| compound | space group | case | measured | functional | remark | result |
|---|---|---|---|---|---|---|
| scandium carbide Sc4C3 | I-43d | B_{C} | - | a hydrogen-like model (on r2SCAN+rVV10's band mass) | a hydrogen-like estimate | defect acceptor ionization energy E_A − E_V from DD-RSH-CAM 0.00 eV; deepest defect level from the nearest band edge (DD-RSH-CAM) 0.00 eV |
| Sr2AlSbO6 | Fm-3m | (210) surface plane | - | r2SCAN | - | surface energy 1.47 J m-2 |
| calcium platinum gallium germanide Ca2Pt4GaGe3 | P-4m2 | (103) surface plane | - | r2SCAN | - | surface energy 0.97 J m-2 |
| Fe-Co-Ga compound FeCo4Ga | P3m1 | - | - | r2SCAN | - | maximum local magnetic moment 3.00 μB; saturation magnetic polarisation J_s 1.67 T; magnitude of the spin polarisation of the Fermi-level density of states 59 %; energy by which FM order is favored over the best competing order 83 meV per magnetic atom |
| bismuth manganese fluoride Bi11MnF36 | C2 | - | - | r2SCAN0 | - | volume per atom 12.8 Å^3/atom |
| Ba24Ge7O36(NO4) | I-4m2 | - | - | r2SCAN | - | density 5.99 g cm⁻³; energy relative to competing phases 50 meV per atom; cohesive energy (E_coh) 5.31 eV per atom |
| La2SbO | P4/nmm | (110) surface plane | - | r2SCAN | - | electron work function 2.12 eV |
| wolframite-type manganese tungstate | - | transition: Néel | Curie-Weiss temperature = -71.3 K (magnetic susceptibility) | r2SCAN+rVV10 fit to orders | - | paramagnetic Curie temperature θ_p by total-energy mapping of magnetic orders -135 K |
| Ag2C3S3 | P-1 | (111) surface plane | - | the study of adsorption in HSE06+D4 (starting from r2SCAN's structures) | - | HSE06-D4 adsorption energy of CO -0.55 eV |
| high quartz (silica) | - | - | - | r2SCAN | - | net spin moment 0.00 Bohr magnetons per atom |
| strontium niobium oxide SrNb4O6 | P4/mmm | (001) surface plane | - | RPBE | - | DFT (RPBE) adsorption energy for C* 5.42 eV |
| ZnWO4 | P2/c | - | density = 7.872 g/cm³ (sanmartinite (wolframite type), 298 K, X-ray density, X-ray diffraction) | r2SCAN+rVV10 | - | density 8.00 g cm⁻³; energy relative to competing phases -74 meV per atom; cohesive energy (E_coh) 5.76 eV per atom |